Calculated properties

| compound | system | theory | remark | result |
|---|---|---|---|---|
| amorphous In-Ga-Zn-O (In:Ga:Zn = 1:1:4) | Zn atom (bonded to 4 O; 3.32 Å from the defect) at interstitial H (charge -1; as H on metal; nearest metals Zn at 1.9 Å, In at 1.9 Å, Zn at 2.2 Å, Zn at 2.5 Å and Zn at 3.2 Å) | LAK on r2SCAN geometries | such values missed their lab check; a learned potential made the glass; usually not the lowest form at this charge; includes a lasting rearrangement of the glass | nuclear quadrupole coupling constant C_Q of ⁶⁷Zn 13.6 MHz |
| amorphous In-Zn oxide (In:Zn = 1:3) | Zn atom (bonded to 4 O; 3.64 Å from the defect) at an O vacancy with one H 3.7 Å away (charge -1; as H on metal; the missing O was bonded to 4 Zn; the metals nearest to the vacant site are Zn at 1.3 Å, Zn at 1.7 Å, Zn at 1.7 Å, Zn at 2.8 Å and In at 3.3 Å) | r²SCAN | such values missed their lab check; a learned potential made the glass; it may ionize in a larger cell; metals trap two of the electrons, and in HSE06 such forms are almost never as stable as charge +1; includes a lasting rearrangement of the glass | nuclear quadrupole coupling constant C_Q of ⁶⁷Zn 28.0 MHz; ηQ 0.73 |
| amorphous In-Ga-Zn oxide (In:Ga:Zn = 2:1:3) | Zn atom (bonded to 4 O; 3.12 Å from the defect) at an O vacancy holding one H (charge -1; as H on metal; the missing O was bonded to 3 In and 1 Zn; nearest metals In at 2.0 Å, In at 2.1 Å, Zn at 2.4 Å, Zn at 3.2 Å and Zn at 3.2 Å) | HSE06 on r2SCAN geometries | such values missed their lab check; a learned potential made the glass; it may ionize in a larger cell; metals trap two of the electrons, and in HSE06 such forms are almost never as stable as charge +1; includes a lasting rearrangement of the glass | nuclear quadrupole coupling constant C_Q of ⁶⁷Zn 13.7 MHz |
| amorphous oxide of Ga and Zn in the atomic ratio 1:1 | Zn atom (bonded to 4 O; 2.50 Å from the defect) at interstitial H (charge -1; as a hydroxyl; nearest metals Zn at 2.4 Å, Zn at 2.5 Å, Ga at 2.6 Å, Ga at 2.8 Å and Zn at 3.0 Å) | HSE06 on r2SCAN geometries | such values missed their lab check; a learned potential made the glass; metals trap two of the electrons; includes a lasting rearrangement of the glass | nuclear quadrupole coupling constant C_Q of ⁶⁷Zn 34.0 MHz |
| amorphous oxide of In and Zn in the atomic ratio 1:5 | Zn atom (bonded to 5 O at 2.00 to 2.40 Å), defect-free, quenched sample 5 | LAK on r2SCAN geometries | such values missed their lab check; a learned potential made the glass | nuclear quadrupole coupling constant C_Q of ⁶⁷Zn -11.5 MHz |
| amorphous oxide of Ga and Zn in the atomic ratio 2:1 | Zn atom (bonded to 4 O; 2.21 Å from the defect) at interstitial H (charge -1; as a hydroxyl; nearest metals Zn at 2.2 Å, Zn at 2.5 Å, Ga at 2.5 Å, Ga at 2.7 Å and Ga at 2.7 Å) | HSE06 on r2SCAN geometries | such values missed their lab check; a learned potential made the glass; the structure isn't a minimum in HSE06; metals trap two of the electrons; includes a lasting rearrangement of the glass | nuclear quadrupole coupling constant C_Q of ⁶⁷Zn 25.6 MHz |
| amorphous oxide of Ga and Zn in the atomic ratio 1:2 | Zn atom (bonded to 4 O; 3.82 Å from the defect) at an O vacancy (charge 0; the missing O was bonded to 3 Ga and 1 Zn; nearest metals Ga at 1.6 Å, Ga at 1.7 Å, Ga at 2.1 Å, Zn at 2.4 Å and Ga at 3.1 Å) | r²SCAN | such values missed their lab check; a learned potential made the glass; the sign means little, as η is near 1 | nuclear quadrupole coupling constant C_Q of ⁶⁷Zn -25.4 MHz; ηQ 0.94 |
| amorphous oxide of Ga and Zn in the atomic ratio 1:5 | Zn atom (bonded to 4 O at 1.89 to 1.99 Å), defect-free, quenched sample 6 | LAK on r2SCAN geometries | such values missed their lab check; a learned potential made the glass | nuclear quadrupole coupling constant C_Q of ⁶⁷Zn 17.7 MHz |
| amorphous In-Ga-Zn-O (In:Ga:Zn = 1:3:6) | Zn atom (bonded to 4 O; 3.42 Å from the defect) (the lower in coupling of 2 such) at an O vacancy with one H 2.5 Å away (charge -1; as H on metal; the missing O was bonded to 1 Ga and 2 Zn; the metals nearest to the vacant site are Zn at 1.3 Å, Ga at 1.7 Å, Ga at 2.8 Å, Zn at 2.9 Å and Zn at 3.4 Å) | HSE06 on r2SCAN geometries | such values missed their lab check; a learned potential made the glass; metals trap two of the electrons, and in HSE06 such forms are almost never as stable as charge +1 | nuclear quadrupole coupling constant C_Q of ⁶⁷Zn 19.0 MHz |
| amorphous In-Zn oxide (In:Zn = 1:2) | Zn atom (bonded to 4 O at 1.95 to 2.03 Å) (the higher in coupling of 2 such), defect-free, quenched sample 6 | r2SCAN with semicore states | such values missed their lab check; a learned potential made the glass | nuclear quadrupole coupling constant C_Q of ⁶⁷Zn 16.3 MHz |
| amorphous oxide of In and Zn in the atomic ratio 1:1 | Zn atom (neighbours O at 2.06, 2.07, 2.09 and 2.29 Å; H at 1.74 Å; nearest metal Zn at 2.78 Å; 1.74 Å from the defect) at an O vacancy with one H 2.3 Å away (charge -1; as H on metal; the missing O was bonded to 1 In and 3 Zn; the metals nearest to the vacant site are In at 1.9 Å, Zn at 2.0 Å, Zn at 2.2 Å, Zn at 2.2 Å and In at 3.0 Å) | r²SCAN | such values missed their lab check; a learned potential made the glass; it may ionize in a larger cell; metals trap two of the electrons, and in HSE06 such forms are almost never as stable as charge +1 | nuclear quadrupole coupling constant C_Q of ⁶⁷Zn -8.2 MHz; ηQ 0.43 |
| amorphous oxide of In and Zn in the atomic ratio 2:1 | Zn atom (with a share of the trapped electrons; neighbours O at 1.98, 1.98 and 2.18 Å; nearest metal In at 2.58 Å; 1.77 Å from the defect) at an O vacancy (charge 0; the missing O was bonded to 3 In and 1 Zn; nearest metals Zn at 1.8 Å, In at 1.8 Å, In at 2.5 Å, In at 2.7 Å and Zn at 3.8 Å) | HSE06 on r2SCAN geometries | such values missed their lab check; a learned potential made the glass; the sign means little, as η is near 1 | nuclear quadrupole coupling constant C_Q of ⁶⁷Zn -19.1 MHz; ηQ 0.96 |